[r2SCAN] Zn at the Mo(110)/bcc Ta(110) coincidence interface, one solute atom per 0.63 nm², matched at 9:8 surface cells, rotated by 19.5°, Ta strained by 1.1% and 1.1% (remark: not checked against measurements; an idealized interface, with no sites tried inside the Ta; an atom of the conductor has entered the other material): segregation energy from a substitutional site in bulk Mo (negative if bound) (most stable site) = -0.38 eV
[RPBE] Se at the Σ9 (114)[1-10] symmetric tilt grain boundary in bcc Mo, one solute atom per 0.84 nm² (remark: the same calculation in r2SCAN missed its lab check): segregation energy from a substitutional site in bulk Mo (negative if bound) (most stable site) = -1.59 eV
[PBEsol] Ni at the coincidence interface of Mo(110) with Si-terminated 3C-SiC(111), one solute atom per 0.84 nm², matched at 6:5 surface cells, rotated by 19.5°, SiC strained by 2.3% and 0.2% (remark: not checked against measurements; an idealized interface, with no sites tried inside the SiC): segregation energy from a substitutional site in bulk Mo (negative if bound) (most stable site) = -0.71 eV
[r2SCAN] Co at the Mo(110)/TiN(001) coincidence interface, one solute atom per 0.84 nm², matched at 12:10 surface cells, rotated by 26.2°, TiN strained by -1.9% and -4.1% (remark: not checked against measurements; an idealized interface, with no sites tried inside the TiN): segregation energy from a substitutional site in bulk Mo (negative if bound) (most stable site) = -1.24 eV
[r2SCAN] Ag segregant at the coincidence interface between Mo(110) and β-Si₃N₄(0001), substituting for Mo 1.2 Å from the interface plane, one solute atom per 1.05 nm², matched at 15:2 surface cells, rotated by 19.5°, Si3N4 strained by 3.6% and 1.5% (remark: not checked against measurements; an idealized interface, with no sites tried inside the Si3N4): segregation energy from a substitutional site in bulk Mo (negative if bound) = -1.32 eV
[r2SCAN] Ni at the coincidence boundary between Mo (110) and Ru (0001), substituting on the most compressed Mo site, one solute atom per 1.05 nm², matched at 15:16 surface cells, rotated by 24.7°, Ru strained by 3% and 0.9% (remark: not checked against measurements; an idealized interface, with no sites tried inside the Ru): segregation energy from a substitutional site in bulk Mo (negative if bound) = -0.38 eV
[r²SCAN+rVV10] F at the coincidence interface of Mo(110) with two sheets of graphene, substituting for Mo 0.6 Å from the interface plane, one solute atom per 1.12 nm², matched at 16:22 surface cells, rotated by 6.2°, graphene strained by -0.1% and -2.6% (remark: not checked against measurements; an idealized interface, with no sites tried inside the graphene; the solute relaxes over 1 Å off that site): segregation energy from a substitutional site in bulk Mo (negative if bound) = -3.57 eV